First-principles data

compound	case	method	remark	log10 of the forward prefactor in s⁻¹ at 250 °C, with the adsorbed state as the initial state	common logarithm of the forward reaction rate coefficient (per second, from the adsorbed state) at 250 °C
a-SiO₂ with an OH site density of 4.1 sites/nm²	reaction O-H* + Si2H6 → O-SiH3* + SiH4, A = 1.45 nm², P = 10 Pa	transition-state theory on r2SCAN+rVV10	this method missed its lab check on sticking probabilities; a higher saddle may lie on the way; an unconfirmed saddle; one patch of a glass that a learned potential made; the slab has a lower form; with estimated vibrations	11.5	-5.5